| formula | case | method | d_min(W–F) [Å] | internuclear separation R(W–O) [Å] |
|---|---|---|---|---|
| gaseous WF6(thf)⁺ | doublet, in loosely held pieces, cation of: hexafluoro(tetrahydrofuran)tungsten | ωB97X-D3(BJ) | 1.812 | 4.502 |